First-principles data

Task: estimate the r2SCAN result for NiRh2Zn (P4/mmm).
Answer: unscreened plasma energy of free electrons 4.89 eV, least unscreened plasma energy over polarisations 4.47 eV, plasmonic quality −ε1/ε2 at 633 nm 0.65, sunlight absorbed by an opaque piece 30 %, daylight through a 10 nm film 22 % and width of hyperbolic range 0.00 eV

Task: estimate the r2SCAN result for Hf5IrZn4 (P4/mmm).
Answer: unscreened plasma energy of free electrons 2.82 eV, least unscreened plasma energy over polarisations 1.81 eV, lowest plasmon 16.05 eV, sunlight absorbed by an opaque piece 44 %, daylight through a 10 nm film 19 % and width of hyperbolic range 0.00 eV

Task: estimate the r2SCAN result for HfRhGe2 (Pbam).
Answer: unscreened plasma energy of free electrons 2.14 eV, least unscreened plasma energy over polarisations 1.84 eV, lowest plasmon 19.19 eV, sunlight absorbed by an opaque piece 47 %, daylight through a 10 nm film 24 % and width of hyperbolic range 0.00 eV

Q: What does r2SCAN give for LaPd3B (P4mm)?
A: The unscreened plasma energy of free electrons is 3.45 eV, the least unscreened plasma energy over polarisations is 3.11 eV, the lowest plasmon is 10.05 eV, the plasmonic quality −ε1/ε2 at 633 nm is 0.03, the sunlight absorbed by an opaque piece is 44 % and the daylight through a 10 nm film is 27 %.

Q: What does r2SCAN give for MnAgZn (P4/nmm)?
A: The unscreened plasma energy of free electrons is 5.41 eV, the least unscreened plasma energy over polarisations is 5.35 eV, the lowest plasmon is 11.20 eV, the plasmonic quality −ε1/ε2 at 633 nm is 0.62, the sunlight absorbed by an opaque piece is 33 % and the daylight through a 10 nm film is 35 %.

Q: What does r2SCAN give for DyMgAg (P-62m)?
A: The unscreened plasma energy of free electrons is 3.75 eV, the least unscreened plasma energy over polarisations is 3.04 eV, the lowest plasmon is 11.79 eV, the plasmonic quality −ε1/ε2 at 633 nm is 0.69, the sunlight absorbed by an opaque piece is 33 % and the daylight through a 10 nm film is 31 %.

Task: estimate the r2SCAN result for MoRh2Ir (Amm2).
Answer: unscreened plasma energy of free electrons 4.80 eV, least unscreened plasma energy over polarisations 4.66 eV, sunlight absorbed by an opaque piece 33 %, daylight through a 10 nm film 7 %, width of hyperbolic range 0.00 eV and mean interband ε2 from 800 to 2500 nm 53

Q: What does r2SCAN give for Mn3P (I-4)?
A: The unscreened plasma energy of free electrons is 1.24 eV, the least unscreened plasma energy over polarisations is 1.12 eV, the sunlight absorbed by an opaque piece is 45 %, the daylight through a 10 nm film is 25 % and the mean interband ε2 from 800 to 2500 nm is 37.

Q: What does r2SCAN give for Ti2NbZnN (P4/mmm)?
A: The unscreened plasma energy of free electrons is 2.13 eV, the least unscreened plasma energy over polarisations is 1.89 eV, the lowest plasmon is 9.86 eV, the sunlight absorbed by an opaque piece is 45 %, the daylight through a 10 nm film is 18 % and the width of hyperbolic range is 0.00 eV.

Q: What does r2SCAN give for Y5Ge3O (P63/mcm)?
A: The unscreened plasma energy of free electrons is 1.74 eV, the least unscreened plasma energy over polarisations is 1.67 eV, the lowest plasmon is 14.72 eV, the sunlight absorbed by an opaque piece is 56 %, the daylight through a 10 nm film is 33 % and the width of hyperbolic range is 0.00 eV.

Task: estimate the r2SCAN result for La3Ag2In9 (Immm).
Answer: unscreened plasma energy of free electrons 3.47 eV, least unscreened plasma energy over polarisations 2.78 eV, lowest plasmon 11.46 eV, plasmonic quality −ε1/ε2 at 633 nm 0.14, sunlight absorbed by an opaque piece 38 % and daylight through a 10 nm film 19 %

Task: estimate the r2SCAN result for Ti4SiN2S (P-6m2).
Answer: unscreened plasma energy of free electrons 4.45 eV, least unscreened plasma energy over polarisations 2.60 eV, lowest plasmon 16.59 eV, plasmonic quality −ε1/ε2 at 633 nm 0.23, sunlight absorbed by an opaque piece 40 % and daylight through a 10 nm film 24 %